{"formula": "HfSnSe4", "sg": "C2/m, monoclinic", "case": "2D form, 1 layer", "xc": "PBE", "work function Φ [eV]": 5.92}
{"formula": "Sc2In2AlN5", "sg": "R3m, rhombohedral", "case": "neutral indium-on-aluminum antisite defect, 40-atom cell, from the pure elements", "xc": "PET-OMat-S+D3(BJ) (machine-learned potential)", "E_form [eV]": 2.91}